DFT results

single Al atom on suspended 1H-MoS2 monolayer with a nearest opposite-face pair of S vacancies at 6% biaxial tension by RPBE on r²SCAN+rVV10 geometries (remark: not checked against measurements; leaving the opening costs more) → ΔE‡ for passage through the sheet, relative to the landing site 1.06 eV, through-sheet diffusion barrier from the deepest site 1.14 eV
AlSb [F-43m], B on Sb's site, charge -2, no free-carrier scattering, 1e20 defects/cm³ by HSE06 (partly with r²SCAN force constants) + T-matrix and Boltzmann transport (remark: the same calculation in r2SCAN missed its lab check on dopants that give free carriers; the defect's scattering is probably a little low) → phonon thermal conductivity at 200 K 38.4 W/m·K, phonon thermal conductivity at 400 K 22.3 W/m·K, phonon thermal conductivity at 600 K 16.0 W/m·K
4H-SiC, O_i defect, ground-state structure at each charge state q by HSE06 (remark: not checked against measurements) → ε(0/-2) − E_VBM at ΔV/V = -1.5% (hydrostatic) 2.492 eV, ε(0/-2) − E_VBM at ΔV/V = +1.5% (hydrostatic) 2.486 eV, ε(0/-2) − E_VBM at -2% biaxial (001) strain 2.610 eV, ε(0/-2) − E_VBM at +2% biaxial (001) strain 2.204 eV, ε(0/-2) − E_VBM for the lowest-energy orientation under [100] uniaxial stress at -1% strain 2.476 eV, ε(0/-2) − E_VBM for the lowest-energy orientation under [100] uniaxial stress at +1% strain 2.422 eV
Si0.5Ge0.5(100)(2×1) with one F per dimer atom, etch step F2(g) → F (on a further Si and a further Ge) + F (on its neighbour Ge), with the surface's Si-Ge parted (the first reaction of F2 near the Ge-Ge back bond of (*Ge)2(*SiF)GeF), A = 1.22 nm² per surface cell by RPBE//r²SCAN+rVV10 (remark: r2SCAN+rVV10 missed its lab check on barriers; another bond may react more easily; one random arrangement of the alloy) → E(TS) − E(adsorbed state) 0.09 eV, ΔETS (relative to the separated reactants) 0.27 eV, transition-state energy relative to the final state, ETS − EFS 4.43 eV, overall activation energy, taken as the largest climb from any state to a later one 0.27 eV
low-density non-crystalline InGaZnO4 (mass density 5.24 g/cm³), In atom (bonded to 6 O at 2.10 to 2.39 Å), defect-free quenched configuration #7 by HSE06 on r²SCAN geometries (remark: such values missed their lab check, which had only other elements; a learned potential made the glass) → ¹¹⁵In C_Q 148 MHz
monoclinic HfO2(010) between TiN(001) electrodes with 3.7 more O per nm², O atom (bonded to 2 Hf at 1.98 to 2.00 Å and 1 La at 2.21 Å; bonded to the added La; 2.4 Å into the monoclinic HfO2(010) from the electrode's outer plane) at La on Ti's site (0.5 Å outside the electrode's outer plane) in a stack by r²SCAN ΔSCF (remark: atoms' shifts narrowly missed their lab check; one small model of the interface; the oxide's binding energies are probably too high) → XPS binding energy of O 1s with respect to the Fermi level, calibrated to a single experimental line 530.43 eV
H_i in the W(110)-electrode/amorphous HfO2/W(110)-electrode stack with 6.2 nm⁻² of excess O, 3.8 Å deep in the electrode from interface 1, areal density 8.8×10¹³ cm⁻² by LAK (remark: one site in one model) → Bader charge of the H atom -0.66 e
a free-standing (100) film of 8 cation layers cut from tetragonal (P42/nmc) ZrO2, indexed on a 3.6 × 3.6 × 5.2 Å cell, with 1 × (3 O replaced by 2 N) on each face per 37 Å² cell by r²SCAN+rVV10 (remark: not checked against measurements) → energy of the parent bulk crystal relative to the bulk monoclinic (P21/c) phase 60.9 meV per cation